Computed values

## Br4Eu6O5 in P-4m2, tetragonal
PBE results
max. atomic moment: 6.59 μ_B
Js: 1.29 T
Fermi-level spin polarization magnitude: 99 %
energy change from FM to the most stable non-FM ordering: 1 meV per magnetic atom

## Co2KO5Y in P4/mmm, tetragonal
r²SCAN+U+rVV10 results
density: 5.01 g/cm³

## Cl3INa2 in P63/mmc, hexagonal
r²SCAN results
total magnetic moment per atom: 0.0 μB/atom

## Co5Lu in P6/mmm, hexagonal
r²SCAN results
total magnetic moment per atom: 1.3 μB/atom

## α-OSn
PBE results
total magnetic moment per atom: 0.0 μB/atom

## CoCs4S4 in P-421c, tetragonal
r²SCAN results
total magnetic moment per atom: 0.0 μB/atom

## (C6H2O2Cl2)(Br2) in P-1, triclinic
r²SCAN results
total magnetic moment per atom: 0.0 μB/atom

## Ba2HgO6W in R-3, rhombohedral
HSEsol results
atomic volume: 15 A^3/atom

## AlCuZn2 in R-3m, rhombohedral
r²SCAN results
atomic volume: 14 A^3/atom

## tetragonal STl in I4/mcm, tetragonal
HSEsol results
total magnetic moment per atom: 0.0 μB/atom

## LaMg3Sb3 in P63/mmc
r²SCAN+rVV10 results
calculated band-gap energy: 0.8 eV

## KMnCl3 in P6322
r²SCAN+U results
calculated band-gap energy: 4.8 eV

## CoCs3I5 in P-43m, cubic
PBE results
calculated band-gap energy: 1.1 eV

## double perovskite CoDy2O6Ti
r²SCAN results
remark: 4f levels left out
calculated band-gap energy: 1.5 eV

## LuPdSn in F-43m, cubic
r²SCAN results
density: 9.60 g/cm³
formation energy with respect to competing phases: 31 meV per atom
atomization energy per atom: 4.79 eV/atom
Fermi-level density of states: 0.86 per eV per atom

## Li2AlCrO4 in P2/m
r²SCAN+U results
density: 3.88 g/cm³
formation energy with respect to competing phases: 6 meV per atom

## CrH2Li3O2 in Cmmm, orthorhombic
r²SCAN results
atomic volume: 8 A^3/atom

## GaN5Zn2Zr2 in R3m, rhombohedral
r²SCAN+rVV10 results
calculated band-gap energy: 2.3 eV

## MgPb5 in Cmcm, orthorhombic
r²SCAN results
atomic volume: 39 A^3/atom

## NbF4 in I4/mmm
r²SCAN results
atomic volume: 14 A^3/atom

## CsBS2 in Immm
r²SCAN+rVV10 results
density: 2.91 g/cm³
formation energy with respect to competing phases: 48 meV per atom
atomization energy per atom: 4.30 eV/atom

## CoK2O3 in Cmcm, orthorhombic
r²SCAN+U+rVV10 results
heat of formation: -1.4 eV/atom

## CuF6K in R-3, rhombohedral
r²SCAN results
total magnetic moment per atom: 0.0 μB/atom

## NaO4Rh3 in Pm-3n, cubic
PBE results
atomic volume: 11 A^3/atom